Computed values

[HISS] quartz (silica) (P3₂21, no. 154), missing oxygen atom adjacent to hafnium at the silicon position, net spin 0 μB at charge +2 and 1 μB at charge +1, in a metastable form at charge +1 (remark: it has rearranged away from the named sites; one charge is never the lowest (negative U); an unsure charge correction; one vibration describes it poorly; such barriers missed their lab check, and real ones can be far lower): Marcus barrier for hole capture in charge state +1 = 1.54 eV
[r2SCAN] InGaZnO₄ in a low-density amorphous state at 4.75 g/cm³, In atom (bonded to 5 O; 2.78 Å from the defect) at interstitial H (charge -1; as a hydroxyl; nearest metals Zn at 2.3 Å, In at 2.6 Å, In at 2.7 Å, In at 2.8 Å and Ga at 2.9 Å) (remark: not checked against measurements; a learned potential made the glass; metals trap two of the electrons, and in HSE06 such forms are almost never as stable as charge +1; includes a lasting rearrangement of the glass; without the cell's charged background, about 0.2 eV higher per unit of positive charge; with the core hole its sign may differ): initial-state indium 1s core-electron binding energy minus its mean value in the film without defects = 0.02 eV, In 1s BE shift (initial state only, same atom, defective minus pristine) = -0.02 eV